Computed values

We ran r2SCAN on Dy15AsO24 [R3, rhombohedral] and found that its ΔHf is -3.71 eV per atom.